DFT results

compound; symmetry; case; functional; remark; result
isolated neutral Pd–Pd atom pair; -; zero of energy at infinitely separated atoms, lowest electronic state obtained; scalar-relativistic ωB97M-V; not checked against measurements; "interaction energy ΔE_int at 0.35 Å 8369.1 eV; interaction energy ΔE_int at 0.4 Å 5734.3 eV; interaction energy ΔE_int at 0.45 Å 4097.6 eV; interaction energy ΔE_int at 0.5 Å 3028.3 eV; interaction energy ΔE_int at 0.6 Å 1728.0 eV; interaction energy ΔE_int at 0.7 Å 992.2 eV"
4H-SiC; P63mc; As on Si's site next to O on C's site, 4H polytype, charge +2, spin 1/2, on the hexagonal site of C and the quasi-cubic site of Si, about Cs symmetry, nucleus: Si with 4 C at 1.86 to 1.89 Å, 2.97 Å from the atom with the most spin, mean of 2 alike; PBEsol on HSE06 geometries; -; integrated spin magnetization in the atom's Voronoi volume 0.025 electrons